[r2SCAN meta-GGA] tetragonal Nb21 S8 (110) (I4/m), terminated by half a layer of Nb, with Nb and S beneath: surface energy = 1.70 J/m²
[r2SCAN meta-GGA] tetragonal As2 Ca1 Pd2 (101) (I4/mmm), terminated by half a layer of Ca, with Pd beneath: surface energy = 0.81 J/m²
[r2SCAN+rVV10] monoclinic Ba1 Bi2 (001) (P2₁/m), terminated by half a layer of Ba, with Bi beneath: mean surface energy = 0.69 J/m², mean tensile surface stress averaged over directions = 0.1 N/m
[HSE06 hybrid DFT] tetragonal Ag1 In1 Mg2 Te4 (I4̄2m), Te vacancy: transition level above valence band (+2/0) = 0.82 eV, transition level below conduction band (+2/0) = 1.23 eV, transition level above valence band (0/-1) = 2.05 eV, transition level below conduction band (0/-1) = 0.01 eV
[r2SCAN meta-GGA] Rb4CuSi2O7 (P-1), (10-1) surface, ending in Rb over Rb and 2 O, from the bulk band edges: electron affinity = 1.44 eV
[r2SCAN with HSE06 band edges] La3CuGeS7 (P63), Fe on Cu's site, in the growth that favours it most: formation energy with Fermi level in mid gap = 0.42 eV
[HSE06 hybrid DFT] monoclinic ordered Hf₀.₅Zr₀.₅O₂ (100) (P2₁/c), O-terminated, with Hf beneath, from the bulk band edges: electron affinity = 2.26 eV
[r2SCAN meta-GGA] SrPtIn (Pnma), (001) surface, ending in In over Pt: work function = 3.61 eV
[r2SCAN with HSE06 band edges] Cu2ZnSnSeS3 (P1), interstitial H: transition level above valence band (+1/-1) = 0.98 eV, transition level below conduction band (+1/-1) = 0.18 eV
[r2SCAN meta-GGA] monoclinic Co1 La2 Mg1 (100) (C2/m), La-terminated, with La and Co beneath: work function = 2.47 eV
[r2SCAN meta-GGA] Zr5NbC5 (C2/m), (20-1) surface, ending in Zr over NbC3: work function = 3.39 eV
[r2SCAN+rVV10] orthorhombic Ba2 S4 Sn1 (100) (Ama2), terminated by half a layer of Ba, with S beneath: filled surface states above valence top = 0.22 eV, tensile surface stress averaged over directions = 0.1 N/m
[r2SCAN meta-GGA] orthorhombic Pd1 Si3 Y2 (001) (Fmmm), terminated by 2 Y, with PdSi beneath: work function = 2.81 eV
[r2SCAN with HSE06 band edges] rhombohedral Ca1 O6 Y2 Zr1 (R3), O vacancy, site 9b at 0.06 0.67 0.27 (remark: further charges may be stable): emission width at 300 K (hole capture at charge +1) = 0.64 eV
[r2SCAN with HSE06 band edges] CaF2 (Fm-3m), interstitial Ca: unpaired electrons (charge +2) = 0.00, unpaired electrons (charge +1) = 1, unpaired electrons (charge 0) = 2
[r2SCAN+rVV10] monoclinic Hf1 Ni2 Te3 (P2₁/m): exfoliation energy = 22.0 meV/Å², exfoliation energy = 77 meV/atom, layer states at Fermi level = 0.44 per eV per atom, layer work function = 4.87 eV, layer net moment = 1.12 μB per formula unit